When Si-rich a-SiN:H (13% H) containing one added Co atom (q = 0, cell-to-cell mean) is calculated with r2SCAN+rVV10 on r2SCAN geometries (remark: not checked against measurements; the glass is a bond-switching model; charge or spin leaves the guest in some cells; an electronic state is unsure; a lower path may be missing), the effective migration barrier over 10 Å, measured from the lowest site is 2.44 eV. We ran DFT (r2SCAN) on an Pt atom inserted into amorphous Si3N4 (q = 0, cell-to-cell mean) (remark: not checked against measurements; a learned potential made the glass; the guest binds to a flaw of the glass in some cells; a lower path may be missing; the glass settles at the lowest site, which raises the barrier) and found that its effective migration barrier over 10 Å, measured from the lowest site is 3.91 eV.